* V<sub>2</sub>IrCo<sub>2</sub> (P4/mbm): PBEsol E<sub>form</sub> -0.3 eV/atom
* V<sub>3</sub>Cr<sub>5</sub> (P4/mmm): LDA (remark: doubtful: it includes the strain energy of another functional's geometry) E<sub>form</sub> -0.1 eV/atom
* RhNiCuZn (F-43m): r²SCAN E<sub>form</sub> -0.1 eV/atom
* Al4 As4 Ga1 In1 Sb2 (Cm): r²SCAN E<sub>form</sub> -0.4 eV/atom
* Ti<sub>6</sub>CuTe<sub>2</sub> (P-62m): SG4 E<sub>form</sub> -0.4 eV/atom
* La<sub>4</sub>AgZn<sub>2</sub>Al (C2/m): r2SCAN+SOC (remark: doubtful: it includes the strain energy of another functional's geometry) E<sub>form</sub> -0.3 eV/atom
* Na2PSe3 (Cmce): PBEsol E<sub>form</sub> -0.7 eV/atom
* CaNiSi2 (Cmcm): SevenNet-l3i5 (machine-learned potential) E<sub>form</sub> -0.6 eV/atom
* Ni7Ge (P-6m2): HSE06 (remark: doubtful) E<sub>form</sub> -0.2 eV/atom
* MgBeSi2P4 (I-4): r²SCAN E<sub>form</sub> -0.4 eV/atom
* Sc<sub>4</sub>Zr (I4/m): N12 (remark: doubtful: it includes the strain energy of another functional's geometry) E<sub>form</sub> 0.1 eV/atom
* ZrVN<sub>2</sub> (P3m1): PET-OMAD-S (machine-learned potential) E<sub>form</sub> -1.5 eV/atom
* CaTi<sub>2</sub>O<sub>4</sub> (Cmcm): HSE06 E<sub>form</sub> -3.1 eV/atom
* Hf<sub>2</sub>NbIr<sub>9</sub> (P-3m1): revTPSS (remark: doubtful: it includes the strain energy of another functional's geometry) E<sub>form</sub> -0.7 eV/atom
* BaCaAl<sub>4</sub>Se<sub>4</sub>Te<sub>4</sub> (C222): PBEsol E<sub>form</sub> -1.0 eV/atom
* SnTe<sub>2</sub> (Pa-3): PET-MAD-S 1.6 (machine-learned potential) E<sub>form</sub> -0.1 eV/atom
* LiSc<sub>2</sub>BiO<sub>6</sub> (R3): r²SCAN E<sub>form</sub> -2.5 eV/atom
* Ti<sub>2</sub>Pt<sub>2</sub>S<sub>3</sub>Se<sub>5</sub> (Pm): rVV10 E<sub>form</sub> -0.8 eV/atom
* CaPS3 (R-3), sheet, 1 layer: SCAN+rVV10 (remark: doubtful: it includes the strain energy of another functional's geometry) E<sub>form</sub> -1.2 eV/atom
* ordered WSe<sub>0.75</sub>Te<sub>1.25</sub> (Cm): PET-OMat-S (machine-learned potential) (remark: doubtful: it includes the strain energy of another functional's geometry) E<sub>form</sub> -0.2 eV/atom
* SnTiNb<sub>2</sub>S<sub>8</sub> (C2): BEEF-vdW E<sub>form</sub> -0.9 eV/atom
* Ga<sub>7</sub>AlTe<sub>3</sub>Se<sub>5</sub> (P3m1): rVV10 E<sub>form</sub> -0.5 eV/atom
* WSb<sub>2</sub>S (C2/m): PBEsol E<sub>form</sub> -0.3 eV/atom
* Pb<sub>8</sub>Se<sub>3</sub>S<sub>3</sub>Te<sub>2</sub> (F222): PBEsol E<sub>form</sub> -0.5 eV/atom
* RbNaCuP (P2<sub>1</sub>/m): PBEsol E<sub>form</sub> -0.3 eV/atom
* AlBiS<sub>2</sub> (R-3m): PBEsol E<sub>form</sub> -0.8 eV/atom
* NiBiSe (P2<sub>1</sub>3): r2SCAN+rVV10 E<sub>form</sub> -0.3 eV/atom
* ScZr<sub>2</sub>Rh<sub>4</sub>Zn (R-3m): PET-MAD-S 1.6 (machine-learned potential) E<sub>form</sub> -0.9 eV/atom
* Rb<sub>2</sub>TiBr<sub>2</sub>Cl<sub>4</sub> (I4/mmm): r²SCAN E<sub>form</sub> -2.0 eV/atom
* NaLiPbGeCl<sub>6</sub> (R3): vdW-DF3-opt2 E<sub>form</sub> -1.5 eV/atom
* At2Br5Cl (Cm): HSE06+D3(BJ) (remark: doubtful: it relaxed to a cell whose proportions differ from the given one's by over 8%) E<sub>form</sub> -0.4 eV/atom
* Sc<sub>2</sub>Mn<sub>3</sub>Zn<sub>4</sub> (Fmmm): SevenNet-0 (machine-learned potential) E<sub>form</sub> -0.2 eV/atom